Calculated properties

Crystal & Symmetry & System & Method & Remark & Activation energy of diffusion at a fixed vacancy concentration [eV] \\
\hline
cubic OsAl & Pm-3m & In diffusion via vacancies, substitutional on the Al site, paired with V_Al & DFT-r2SCAN & this method missed its lab check; an upper bound & 3.77 \\